compound, space group, system, theory, remark, result
BHF2* on Ru(0001), -, -, rev-vdW-DF2, this method missed its lab check on binding energies, harmonic Gibbs free energy of adsorption at 10 Pa and 200 °C 0.14 eV; harmonic Gibbs free energy of adsorption at 10 Pa and 300 °C 0.38 eV; harmonic Gibbs free energy of adsorption at 10 Pa and 400 °C 0.61 eV
amorphous In-Zn oxide (In:Zn = 1:3), -, "O atom (neighbours Zn at 1.88 Å (which has 3 O), Zn at 2.06 Å (4 O), Zn at 2.06 Å (4 O), In at 2.19 Å (6 O)), defect-free, quenched sample 4, 1 eV broadening, energy scale calibrated to ZnO's measured peak", r²SCAN with half a core hole, not checked against measurements; a learned potential made the glass, maximum cross-section σ_max of the 1st of 3 O K-edge absorption peaks 0.85 Mb; maximum cross-section σ_max of O K-edge absorption peak 2 of 3 1.17 Mb; O K-edge XANES peak cross-section (peak 3 of 3) 0.43 Mb
"cleavage of hydrogen from surface-bound SiH2Cl, with SiHCl and H both staying adsorbed, on tetragonal WSi2(112) terminated by silicon", -, -, rev-vdW-DF2, this method missed its lab check, Ea from the adsorbed reactant 0.50 eV
initially clean (10-10) surface of AlN after 4.3 N per nm² have each been replaced by 3 F, -, "removal of one surface atom as AlF3(g), 0.93 nm² surface cell", rev-vdW-DF2//r²SCAN+rVV10, "not checked against measurements; a rebuilt layer, which a real surface needn't reach; an upper bound", "minimum removal energy over the sites sampled, any ligands coming from the surface 3.38 eV"
Ge (Fd-3m) substitutionally doped with 1.4×10²¹ cm⁻³ Sb (3.12 at.%), -, "periodically repeated neutral dopants, lattice constants fixed at the undoped r2SCAN values, no SOC, L-point conduction band edge", HSE06 on r²SCAN geometries, not checked against measurements, ΔE of the lowest split CBM level (doped minus undoped) -0.128 eV; spectral weight of the lowest CBM-derived level 25 %; doping-induced energy shift of the second level from the bottom of the split CB edge manifold -0.064 eV; unfolded spectral weight of the second-lowest component of the split conduction band minimum 75 %
gas-phase reaction GeMe3(OH) → GeMe3 + OH, -, -, ωB97M(2)//PBE0-D3(BJ), not checked against measurements, bond dissociation energy at 298 K (as an enthalpy) 451.8 kJ/mol
amorphous InGaZnO4, -, "O atom (bonded to 2 Ga and 2 Zn; 3.87 Å from the defect) at an O vacancy (charge 0; the missing O was bonded to 2 Ga and 1 Zn; nearest metals Ga at 1.6 Å, Zn at 1.6 Å, Ga at 1.7 Å, Zn at 3.1 Å and In at 3.3 Å)", r²SCAN, not checked against measurements; a learned potential made the glass; with the core hole its sign may differ, "O 1s binding energy shift without final-state effects, relative to the O average in the defect-free film -0.11 eV; O 1s binding energy shift in the initial-state approximation, relative to the same atom without the defect 0.18 eV"
unmodified copper (111), -, "ordered monolayer of the alkyne C20H38 (R-C≡CH → RCC* + ½ H2, R = octadecyl)", optB88-vdW on rev-vdW-DF2 geometries, "not checked against measurements; a small difference, which magnifies errors", reaction energy per additional molecule as coverage goes from 3.64 to 4.55 nm⁻² (negative if favourable) -2.6 eV; reaction energy per additional molecule as coverage goes from 4.55 to 5.21 nm⁻² (negative if favourable) -2.6 eV
"HI* + * → H* + I* on W(110), with * a surface site", -, -, optB88-vdW//rev-vdW-DF2, not checked against measurements, ΔE_rxn (species adsorbed separately) -2.37 eV
the gas-phase dissociative electron attachment e⁻ + WSF → WF + S⁻, -, -, r²SCAN-D4//ωB97X-D3(BJ), not checked against measurements, thermodynamic threshold (T = 0 K) 3.65 eV
ion-pair production in the gas phase (e + InFBr2 → InBr2⁺ + F⁻ + e), -, -, CCSD(T)//ωB97X-D3(BJ), not checked against measurements, thermodynamic threshold (T = 0 K) 8.99 eV
HfZrO4, Cmmm, "Na on Hf's site, with the pure elements as reservoirs", HSE, a hybrid suits this metal reservoir poorly; not checked against measurements, defect formation energy at mid-gap 7.37 eV; defect charge state q (EF at midgap) -3 e; formation energy E_f of the defect with charge +1 for a Fermi level at the top of the valence band 11.65 eV; formation energy E_f of the defect with charge 0 for a Fermi level at the top of the valence band 12.21 eV; formation energy E_f of the defect with charge -3 for a Fermi level at the top of the valence band 15.35 eV
polar Pca2₁ Hf0.5Zr0.5O2 with cation-site La and anion-site F fractions of 6.25% and 3.12% respectively, -, "zero stress, single Hf15Zr15La2O62F2 SQS cell, homogeneous polarization switching with polar and spacer layers interchanged", r²SCAN+rVV10, this method missed its lab check; another path to the same state is lower; real films switch at far lower fields, "theoretical intrinsic coercivity from the steepest slope of the polarization-reversal path, forward 13.7 MV/cm; intrinsic Ec from the steepest slope of the path (backward) 8.0 MV/cm"
thermal ALD of Rh on Rh(211) using Rh(C2H4)2(acac) and H2, -, "doses: 10 Pa for 2 s then 100 Pa for 10 s, with 5 s purges, acac: acetylacetonate", a mean-field microkinetic model on rev-vdW-DF2 (worse than guessing on published processes), "this model missed its lab check; every site acts as a step edge in the model; the model has no sink for the precursor's carbon, so any that stays limits growth; saturation is unsure, as dense layers rebuild the surface; no growth of Rh, with solid C favoured; that may be false, as this functional puts deposition too far uphill", net Rh GPC at 100 °C 0.070 atoms/nm²
F on O's site in amorphous In-Ga-Zn oxide (In:Ga:Zn = 5:1:6), -, "at an O site originally bonded to Zn at 1.91 Å, Zn at 1.93 Å, Zn at 1.94 Å, Zn at 1.98 Å", HSE06 (relaxed in HSE06), a learned potential made the glass; not checked against measurements; one site in one model, (+/−) charge transition level below the CBM -0.50 eV
gas-phase reaction Si(CH3)3(N(CH3)2) + Si(OH)3(Si(OH)3) → Si(CH3)3(Si(OH)3) + Si(OH)3(N(CH3)2), -, "second reactant: a molecular model of an oxygen vacancy, which is an Si-Si bond; surface modeled: silica", ωB97X-D3(BJ), -, entropy of reaction at 298 K and 1 bar 19.8 J/(mol K); zero-point energy difference (products minus reactants) 0.1 kJ/mol
the gas-phase dissociative ionization e⁻ + GaFCl → GaF + Cl⁺ + 2 e⁻, -, -, B2GP-PLYP-D3(BJ)//ωB97X-D3(BJ), not checked against measurements, thermodynamic threshold (T = 0 K) 14.74 eV
interstitial O in amorphous Ga-Zn oxide (Ga:Zn = 2:1), -, "at a site where it rests at charge 0 as a peroxide ion, with O bonded to Ga at 1.89 Å, Ga at 2.00 Å, Zn at 2.45 Å, and O bonded to Zn at 1.97 Å, Ga at 2.07 Å, Fermi level at the conduction band minimum, against ½O2", HSE, "a learned potential made the glass; not checked against measurements, and a related check on crystals missed; a single hole may be bound too weakly; one site in one model", formation energy of the defect in the -1 charge state 0.19 eV
O2 adsorbed on Ir(111)-(2×2)-O with 0.25 ML O in fcc hollows, -, "molecular adsorption, coverage 0.98 nm⁻²", r²SCAN+rVV10, -, "slab deformation energy 0.17 eV; molecular deformation energy on adsorption 1.15 eV; interaction term of the adsorption energy, with adsorbate and surface in their deformed geometries -2.56 eV; non-local van der Waals contribution to the adsorption energy -0.24 eV; change in zero-point energy upon adsorption 0.05 eV; maximum adsorbate vibrational wavenumber (harmonic approximation) 732 cm⁻¹"
"Sn(NMe2)4 adsorbed on Si(100)-(2×1), with one Cl on each dimer atom", -, "coverage 0.85 per nm², reacted: split into SnC4H12N2Cl2 (with Cl2 from the surface, unbound) and 2 × C2H6N (on Si), 2 Sn-N bonds opened", r²SCAN+rVV10, not checked against measurements; other products may be lower, reactive adsorption energy E_ads vs. gas-phase adsorbate (more negative = stronger binding) -0.74 eV
an isolated pair of neutral S and Pd atoms, -, "lowest electronic state found, relative to the separate atoms", scalar-relativistic MP2, not checked against measurements, interaction energy at a separation of 1.2 Å 36.88 eV; interaction energy at a separation of 1.3 Å 21.90 eV; interaction energy at a separation of 1.4 Å 12.14 eV; interaction energy at a separation of 1.5 Å 5.923 eV; interaction energy at a separation of 1.6 Å 2.000 eV; interaction energy at a separation of 1.8 Å -1.800 eV
a-InZnO (In:Zn = 5:1), -, "In atom (bonded to 5 O; 3.14 Å from the defect) at interstitial H (charge -1; as a hydroxyl; nearest metals In at 2.4 Å, In at 2.6 Å, In at 2.6 Å, In at 2.9 Å and In at 3.0 Å)", HSE06 on r²SCAN geometries, "such values missed their lab check, which had only other elements; a learned potential made the glass; it may ionize in a larger cell; metals trap two of the electrons, and in HSE06 such forms are almost never as stable as charge +1; includes a lasting rearrangement of the glass", C_Q (e²qQ/h) of ¹¹⁵In 268 MHz
vacancy on an outer site of N in free-standing monolayer MoSi2N4, -, -, dielectric-dependent range-separated hybrid r²SCAN, such values missed their lab check, (+/0) charge transition level above the VBM 0.85 eV; (+/0) charge transition level below the CBM 2.00 eV; CTL (+1/0) w.r.t. vacuum -5.17 eV; (0/−) charge transition level above the VBM 1.92 eV; (0/−) charge transition level below the CBM 0.93 eV; CTL (0/-1) w.r.t. vacuum -4.10 eV
"Si2Cl6 on the rutile TiO2 (110) surface, bare", -, "molecular adsorption, coverage 0.87 nm⁻²", rev-vdW-DF2//r²SCAN+rVV10, "not checked against measurements; depends on the slab's thickness; at best metastable, as a reacted form is lower in r2SCAN+rVV10", E_ads (negative for stable adsorption) -0.65 eV